With HSE06, we obtain for orthorhombic intermetallic PdNiAuIn (Pmmm, orthorhombic) (-2% equibiaxial strain in (001)) a density of electronic states g(E) within roughly 0.2 eV on either side of the Fermi level of 0.180 states/eV per atom, an E_strained − E_unstrained of 8.622 meV per atom and an average in-plane stress (tensile positive) of -4.766 GPa.
Calculations on tetragonal intermetallic Ir2ZnAl (P4/mmm, tetragonal) with HSE03 yield a density of electronic states g(E) within roughly 0.2 eV on either side of the Fermi level of 0.192 states/eV per atom, an avg. Fermi velocity vF of 10.90 10⁵ m/s, a VRH shear modulus G of 125.4 GPa, a VRH Young's modulus of 319.7 GPa, an elastic constant C11 of 394.3 GPa and an elastic constant C12 of 161.4 GPa.